{"formula": "isolated neutral Kr–I atom pair", "case": "lowest-energy electronic solution found, vs. two non-interacting atoms", "xc": "scalar-relativistic LDA", "remark": "not checked against measurements", "interaction potential at an internuclear distance of 3.5 Å [eV]": -0.143}
{"formula": "an isolated pair of neutral K and I atoms", "case": "lowest electronic state found, relative to the separate atoms", "xc": "scalar-relativistic Hartree-Fock", "remark": "not checked against measurements", "interaction potential at an internuclear distance of 2 Å [eV]": 6.158, "interaction potential at an internuclear distance of 2.2 Å [eV]": 1.919, "interaction potential at an internuclear distance of 2.4 Å [eV]": -0.473, "interaction potential at an internuclear distance of 2.6 Å [eV]": -1.748}
{"formula": "isolated neutral S–Xe atom pair", "case": "lowest-energy electronic solution found, vs. two non-interacting atoms", "xc": "scalar-relativistic r2SCAN", "remark": "not checked against measurements", "interaction potential at an internuclear distance of 0.6 Å [eV]": 929.5, "interaction potential at an internuclear distance of 0.7 Å [eV]": 562.1, "interaction potential at an internuclear distance of 0.8 Å [eV]": 357.5, "interaction potential at an internuclear distance of 0.9 Å [eV]": 240.2, "interaction potential at an internuclear distance of 1 Å [eV]": 165.3, "interaction potential at an internuclear distance of 1.1 Å [eV]": 114.1}
{"formula": "an isolated pair of neutral Ge and Tl atoms", "case": "lowest electronic state found, relative to the separate atoms", "xc": "scalar-relativistic MP2", "remark": "not checked against measurements", "interaction potential at an internuclear distance of 0.8 Å [eV]": 565.6, "interaction potential at an internuclear distance of 0.9 Å [eV]": 349.5, "interaction potential at an internuclear distance of 1 Å [eV]": 217.8}